Simulation summary

compound	space group	functional	result	measured
Mn7Ni2Al7	Pmmm	r2SCAN meta-GGA	density 5.53 g/cm³; energy above competing phases 55 meV/atom; cohesive energy 3.89 eV/atom; states at Fermi level 0.49 per eV per atom	-
Ti2CN	P4/mmm	r2SCAN meta-GGA	density 5.17 g/cm³; energy above competing phases 6 meV/atom; cohesive energy 6.94 eV/atom; states at Fermi level 0.31 per eV per atom	-
V2CuPbO8	C2/m	r2SCAN+U	density 5.33 g/cm³; energy above competing phases 51 meV/atom	-
Th2LaC6	C2/c	r2SCAN meta-GGA	density 7.71 g/cm³; energy above competing phases 7 meV/atom; cohesive energy 7.19 eV/atom; states at Fermi level 0.33 per eV per atom	-
Bi4Ag3O12	R-3	r2SCAN meta-GGA	density 8.28 g/cm³; energy above competing phases 106 meV/atom; cohesive energy 3.37 eV/atom; states at Fermi level 0.29 per eV per atom	-
Mn3Si (trimanganese silicide)	I4mm	r2SCAN meta-GGA	density 6.36 g/cm³; cohesive energy 3.81 eV/atom; states at Fermi level 0.609 per eV per atom	Mn3Si (Fm-3m): density 6.72 g/cm³
TmRu2Si2	I4/mmm	r2SCAN meta-GGA	density 8.76 g/cm³; energy above competing phases -145 meV/atom; states at Fermi level 0.43 per eV per atom	-
Sc3Ni8Pt	R3m	r2SCAN meta-GGA	density 8.50 g/cm³; energy above competing phases 3 meV/atom; cohesive energy 5.07 eV/atom; states at Fermi level 0.69 per eV per atom	-
Al31ZnAs31Po	R3m	r2SCANh	density 3.87 g/cm³; energy above competing phases 18 meV/atom	-
Ti4Hf15C16As4	R-3m	r2SCAN+rVV10	density 10.70 g/cm³; cohesive energy 7.61 eV/atom; states at Fermi level 0.269 per eV per atom	-
PdW3	P4/nmm	r2SCAN meta-GGA	density 17.52 g/cm³; energy above competing phases 121 meV/atom; cohesive energy 6.91 eV/atom; states at Fermi level 0.92 per eV per atom	-
GaCu2S3	Imm2	r2SCAN meta-GGA	density 4.46 g/cm³; energy above competing phases -3 meV/atom; cohesive energy 3.83 eV/atom; states at Fermi level 0.51 per eV per atom	-
SnLa3CsTe3	Pm-3m	r2SCAN+rVV10	density 5.79 g/cm³; cohesive energy 4.47 eV/atom; states at Fermi level 0.049 per eV per atom	-
GaZnLiAs2	P-4m2	r2SCAN+rVV10	density 5.04 g/cm³; cohesive energy 3.00 eV/atom	-
HfSrGeO5	C2/c	r2SCAN meta-GGA	density 6.22 g/cm³; energy above competing phases -16 meV/atom; cohesive energy 6.30 eV/atom	-
Ir6ZnAl5	Immm	r2SCAN meta-GGA	density 13.98 g/cm³; energy above competing phases -9 meV/atom; cohesive energy 6.13 eV/atom; states at Fermi level 0.11 per eV per atom	-
CaYAlO4	Aem2	r2SCAN meta-GGA	density 4.65 g/cm³; energy above competing phases 14 meV/atom; cohesive energy 6.53 eV/atom	-
CrSbSe3 (chromium antimony triselenide)	Pnma	r2SCAN+rVV10	density 5.80 g/cm³; energy above competing phases -24 meV/atom; cohesive energy 3.52 eV/atom	-
Zn4Pd6Rh4CsAs4	Cmmm	r2SCAN+rVV10	density 9.09 g/cm³; energy above competing phases 85 meV/atom; cohesive energy 4.19 eV/atom; states at Fermi level 0.21 per eV per atom	-
GdSn2TaV8O28	P21	r2SCAN meta-GGA	density 3.48 g/cm³; energy above competing phases 12 meV/atom; cohesive energy 5.94 eV/atom	-
Sr3NTe	Cmcm	r2SCAN meta-GGA	density 4.40 g/cm³; energy above competing phases 97 meV/atom; cohesive energy 3.62 eV/atom; states at Fermi level 0.21 per eV per atom	-
Bi12La13Ba3	R3	r2SCAN+rVV10	density 7.90 g/cm³; energy above competing phases 49 meV/atom; cohesive energy 4.42 eV/atom; states at Fermi level 0.60 per eV per atom	-
Mo11NbIn3BaS12	Pm	r2SCAN+rVV10	density 5.88 g/cm³; energy above competing phases 80 meV/atom; cohesive energy 5.04 eV/atom	-
Ga16Cu16PbSe16S15	P2	r2SCANh	density 5.19 g/cm³; energy above competing phases 41 meV/atom	-